Computed values

crystal, case, method, remark, result
uncoated AlN(10-10) substrate, "ordered monolayer of the thiol C6H6S (R-SH → RS* + H*, R = phenyl, H* on a surface anion), grafting density 2.59 molecules/nm², 2 per simulation cell", rev-vdW-DF2, -, "⟨N_bonds⟩ (molecule–surface) 1.5 per molecule; C–Al adsorption bond length (C of the molecule, Al of the surface) 2.28 Å; avg. bond length, adsorbate S to substrate Al 2.33 Å"
clean Rh(111), "ordered monolayer of the phosphonic acid C6H2F5O3P (R-PO(OH)2 → RPO3H* + ½ H2, R = pentafluorophenyl), grafting density 4.02 molecules/nm², 2 per simulation cell", rev-vdW-DF2, -, "⟨N_bonds⟩ (molecule–surface) 3 per molecule; avg. bond length, adsorbate O to substrate Rh 2.27 Å"
clean rutile SnO2 (110) surface, "ordered monolayer of the carboxylic acid C8H8O2 (R-COOH → RCOO* + H*, R = benzyl, H* on a surface anion), grafting density 2.33 molecules/nm², 1 per simulation cell", rev-vdW-DF2, sensitive to the slab's thickness, "⟨N_bonds⟩ (molecule–surface) 2 per molecule; avg. bond length, adsorbate O to substrate Sn 2.19 Å"
uncoated MgO(100) substrate, "ordered monolayer of the phosphonic acid C6H7O3P (R-PO(OH)2 → RPO3H* + H*, R = phenyl, H* on a surface anion), grafting density 3.25 molecules/nm², 2 per simulation cell", rev-vdW-DF2, -, "⟨N_bonds⟩ (molecule–surface) 2 per molecule; avg. bond length, adsorbate O to substrate Mg 2.05 Å"